Calculated properties

ZnBa2S3 (Pnma) | r2SCAN+rVV10 | elongation of the equilibrium shape: 1.34 | flatness of the equilibrium shape: 1.02 | share of the equilibrium shape on its main form of face: 45 % | mean surface energy of the equilibrium shape: 0.62 J/m² | formation energy of a 5 nm particle: -1.846 eV per atom | sphericity of the equilibrium shape: 0.90